Computed values

At the rev-vdW-DF2//r2SCAN+rVV10 level, the reaction O-BMe2* + NH3 → O-BMe(NH2)* + CH4 (co-reactant's ligand exchange; following O-H* + BMe3 → O-BMe2* + CH4; the grafted B is bonded to one O of the surface) on SiO₂(101) (α-cristobalite, 4.9 single silanols/nm²) (1.63 nm² supercell) (remark: r2SCAN+rVV10 missed its lab check on barriers) shows an activation barrier (from the adsorbed state) of 1.48 eV, a transition-state energy (relative to the separated reactants) of 0.51 eV and a reverse barrier (from the adsorbed products) of 1.93 eV.
At the r2SCAN+rVV10 level, the etch step I(g) → I (on its neighbour Ge), with the surface's Ge-Ge parted (the first reaction of I• near the Ge-Ge back bond of (*Ge)GeI3; once the site has reacted with 2 HI) on Ge(111) with a full layer of H, one on each top Ge atom (1.25 nm² surface cell) (remark: this method missed its lab check on barriers; a barrierless path may exist; another bond may react more easily; its electronic state is in doubt; semilocal DFT tends to lower or remove radicals' barriers) shows an activation barrier (from the adsorbed state) of 0.13 eV and a reverse barrier of 0.66 eV.
At the r2SCAN+rVV10 level, the reaction Si-H* + GaEt3 → Si-Et* + GaHEt2 (ligand's swap with surface hydrogen) on H-terminated Si(100)-(2×1) with one H per dimer atom (1.18 nm² supercell) (remark: not checked against measurements) shows an activation barrier (from the adsorbed state) of 1.09 eV, a transition-state energy (relative to the separated reactants) of 0.47 eV, a reverse barrier (from the adsorbed products) of 1.13 eV and an overall barrier (largest rise from any state to a later one, desorption included) of 1.09 eV.